crystal; space group; system; theory; result; experiment
triclinic BaCoO7P2; P-1, no. 2; -; PBE+U; net magnetic moment μ 0.27 μ_B/atom; -
orthorhombic BaO6PbSnZr; Pmm2, no. 25; -; PBEsol; hole eff. mass (directional harmonic avg.) 0.701 m_e; -
orthorhombic NiPdPtRu; Pmmm, no. 47; -; r2SCAN; computed energy band gap 0.00 eV; -
monoclinic S3Se5W4; Cm, no. 8; [010] axis strained by +3%, remaining dimensions unchanged; PBE+D3(BJ); "mean distance to the closest neighbouring atom 2.461 angstrom; distance from selenium to the closest atom in its first coordination shell 2.523 angstrom; maximum distance from Se to its first-shell neighbors 2.549 angstrom"; -
HgZnSSe; P3m1; +1.6% biaxial strain in the (0001) plane; HSE06; computed smallest direct gap 0.846 eV; -
2H-Te2W; -; -; PBEsol; computed energy band gap 0.79 eV; Te2W (1T', 6-layer polytype): band gap = 0.06 eV (quantum spin Hall monolayer on bilayer graphene/6H-SiC, ARPES)
L10 FePd; -; -; PBEsol; atomic volume 13.2 Å^3/atom; -
ZnSiN2; P3m1; -; B3LYP; computed smallest direct gap 2.502 eV; -